Calculated properties

Pd₃Rh₂, slab cut parallel to the (0001) plane, t_film ≈ 11 Å, surface ∥ parent {111}_cubic, outermost Rh → Cu by GGA-PBEsol -> average nearest-neighbor distance 2.606 Å, z_max − z_min of the atomic positions 8.665 Å, distance from a substituent to the closest unsubstituted atom of the slab 2.579 Å
C15 Cr₂Nb by GGA-PBEsol -> density of states within about 0.4 eV of the Fermi energy 1.131 states/eV per atom
ordered Ge₂.₅Si₂.₅C (P1, triclinic) by HSE06 -> density of states within about 0.4 eV of the Fermi energy 0.061 states/eV per atom
cubic barium tin oxide, W_Sn center, site fraction 1/8 by HSE06 (remark: doubtful: it includes the strain energy of another functional's geometry) -> substitutional energy 0.7 eV
Be₂MgSe₃(010) slab (Cc, monoclinic), 11.5 Å slab by TASK -> calculated minimum vertical band gap 4.372 eV
MnScF₅ (C2/c, monoclinic) by LDA -> largest local spin magnetic moment μ_spin 4.854 μB
UBiTe (P4/nmm), (100) surface, 4.3 Å film by PBEsol+D4 (remark: doubtful: it includes the strain energy of another functional's geometry) -> specific surface energy 0.9 J m-2
FeSi-type ruthenium monosilicide, Ca_Ru center, site fraction 1/16 by HSE06 (remark: doubtful: it includes the strain energy of another functional's geometry) -> substitutional energy 3.6 eV
SnPd₂Hf, slab cut parallel to the (110) plane, roughly 9 Å in thickness, outermost Hf sites occupied by Ti by HSEsol -> electron work function 4.4 eV
OsO₂Cl₂, neutral Cl_Os center in a sheet, 20-atom supercell by r²SCAN (remark: doubtful) -> density of states within about 0.4 eV of the Fermi energy 0.477 states/eV per atom
Zr3Au2In (P4/mmm), Hf substituting for Zr (next to 4 Au, 4 In and 4 Zr), 1 in 12 by r²SCAN -> density of states within about 0.4 eV of the Fermi energy 0.851 states/eV per atom
ordered K₀.₄Li₀.₆Br (C2/m, monoclinic) by HSE06 -> calculated minimum vertical band gap 5.667 eV
WV (Fd3̄m, cubic) by r2SCAN+SOC -> density of states within about 0.4 eV of the Fermi energy 0.963 states/eV per atom
MnFr₂Cl₄ (I4/mmm, tetragonal), neutral V_Mn center, 28-atom supercell by LC-ωPBE -> calculated ε(lowest unoccupied) − ε(highest occupied) 6.515 eV, net spin magnetic moment per cell 3 μB, largest local spin magnetic moment μ_spin 4.601 μB
HfYP₂(112̄0) slab (R3̄m, rhombohedral), 7.6 Å slab by WC (remark: doubtful: it includes the strain energy of another functional's geometry) -> specific surface energy 1.7 J m-2
Zn₂Pd₂Cu₂Ca (Imm2, orthorhombic) by optB88-vdW (remark: doubtful: it includes the strain energy of another functional's geometry) -> formation energy -0.4 eV/atom
In₂PdZr, slab cut parallel to the (001) plane, around 10 Å in thickness, indices relative to the ordered structure's axes, outermost In exchanged for Tl by GGA-PBEsol -> density of states within about 0.2 eV of the Fermi energy 0.585 states/eV per atom
ordered Hf₀.₇₅Ti₀.₂₅N (C2/m, monoclinic), O_N center (site 1 of 5), site fraction 1/24 by MACE-MPA-0 (machine-learned potential) -> substitutional energy -1.4 eV
Cu₆PtPdCd₄ (R3̄m, rhombohedral) by PET-OMat-S (machine-learned potential) -> cell volume per atom 16 Å³/atom
GaAl3As4 (P3m1), Pb substituting for Al (site 2 of 3), 1 in 12 by LDA -> calculated ε(lowest unoccupied) − ε(highest occupied) 0.000 eV
Al₃AgAs₂Te₂ (P4̄m2, tetragonal), S_Te center, site fraction 1/8 by LDA (remark: doubtful: it includes the strain energy of another functional's geometry) -> substitutional energy -1.0 eV
Rb2VCl4Br2 (I4/mmm), (101) surface, 11.5 Å film by HISS -> ionization energy 7.6 eV
copper(II) hexafluorozirconate(001) slab (C2/m, monoclinic), 4.1 Å slab by r2SCAN+D3(BJ)-ATM -> total magnetic moment per atom 0.1 Bohr magnetons per atom
CoVMn₂Mo₂ (C2/m, monoclinic) by AM05 -> formation energy -0.1 eV/atom
GeBi₂Te₄ (R3̄m, rhombohedral), Be_Ge center, site fraction 1/4 by HSE06 -> calculated max. energy gap near EF 1.106 eV, calculated ε(lowest unoccupied) − ε(highest occupied) 1.106 eV; vs measured: undoped GeBi2Te4 (R-3m): band gap 0.18 eV
HgCaO₂ (P6₃/mmc, hexagonal) by GGA-PBEsol -> minimum optical phonon frequency ω_min at the Γ point (imaginary modes negative) 24.97 cm⁻¹
InN (F-43m), Au substituting for In, 1 in 27 by GGA-PBEsol -> net spin magnetic moment per cell 2 μB, largest local spin magnetic moment μ_spin 0.463 μB
ZnCoIr₂, slab cut parallel to the (110) plane, roughly 8 Å in thickness, outermost Co sites occupied by Ni by HSE06 -> density of states within about 0.2 eV of the Fermi energy 0.354 states/eV per atom, spin polarization near the Fermi level 18.94 %, largest local spin magnetic moment μ_spin 1.961 μB
ZrTiAs2Te2 (Imm2), neutral Ti vacancy, 30-atom cell, from the pure elements by HSE06 (remark: doubtful: it includes the strain energy of another functional's geometry) -> defect formation energy 4.8 eV
Pt3AgCu4 (Pmm2) by r²SCAN -> bulk modulus K 186 GPa
ReW₃Se₇Te (Pm, monoclinic), P_Se center (site 1 of 7), 14.3% P-doped by HSE06+D3(BJ) (remark: doubtful: the average over energy may be far from the value at the Fermi level itself, and can even change the other way) -> density of states within about 0.4 eV of the Fermi energy 0.031 states/eV per atom
silver orthosilicate (P4₂/n, tetragonal), Sb_Si center, site fraction 1/4 by HSE06 (remark: doubtful: it includes the strain energy of another functional's geometry) -> substitutional energy 6.1 eV